Calculated properties

r2SCAN meta-GGA gives ordered Mg₀.₅Zn₀.₅SiN₂ (No. 7) (remark: doubtful: it includes the strain energy of another functional's geometry) a mixing enthalpy with respect to Pna21 ZnSiN₂ and Pna21 MgSiN₂ of -3.540 meV/atom.